compound; system; method; result; measured
cubic CdF2; -; DFT-PBE; ΔH_f -2.2 eV/atom; formation enthalpy = -700.4 kJ/mol, or -2.42 eV/atom (298 K, fluorine bomb calorimetry)
InP; (110) film, about 8 Å thick, with N for the outermost P; HSE06@PBE; electron affinity 5.1 eV; -